compound & space group & case & functional & remark & result \\
\hline
CuFeCo4Se8 & I-4m2 & neutral Se vacancy (next to 3 Co and 1 Fe), 28-atom cell & r2SCAN+rVV10 & not the ground state & DOS within ~0.4 eV of E$_{F}$ 0.372 states/eV per atom; spin polarisation near the Fermi level -10.23 %; total spin magnetic moment of the cell 9.935 μ_B; highest spin moment of any atom 3.422 μ_B \\
Ba8Sr2Ca & P-1 & neutral Sr vacancy, 33-atom cell & r2SCAN+SOC & - & DOS within ~0.4 eV of E$_{F}$ 1.525 states/eV per atom \\
A15-type V$_{3}$Ge & - & - & PBEsol & - & DOS within ~0.4 eV of E$_{F}$ 1.275 states/eV per atom \\
ZrNbV$_{2}$Ge$_{2}$ & P4mm, #99 & Cr substitutional on Nb, on 1 of 4 sublattice sites & r2SCAN & - & DOS within ~0.4 eV of E$_{F}$ 0.502 states/eV per atom; spin polarisation near the Fermi level 8.12 %; total spin magnetic moment of the cell 2.655 μ_B; highest spin moment of any atom 3.354 μ_B \\
Mg$_{2}$LaZn$_{4}$ & I4/mmm, #139 & - & rMS-RPBEl & - & DOS within ~0.4 eV of E$_{F}$ 0.463 states/eV per atom \\
orthorhombic MnAl$_{6}$ & - & Si substitutional on Al (site 1 of 3), on 1 of 36 sublattice sites & r2SCAN & - & DOS within ~0.4 eV of E$_{F}$ 0.297 states/eV per atom \\
Cu$_{2}$OCl$_{2}$ & Fddd, #70 & P substitutional on O, on 1 of 6 sublattice sites & PBEsol & - & DOS within ~0.4 eV of E$_{F}$ 0.549 states/eV per atom \\
La$_{4}$Ni$_{3}$CO$_{7}$ & C2, #5 & intermediate pair configuration & PBEsol & - & DOS within ~0.4 eV of E$_{F}$ 0.374 states/eV per atom; spin polarisation near the Fermi level -6.62 %; total spin magnetic moment of the cell 0.928 μ_B; highest spin moment of any atom 0.367 μ_B \\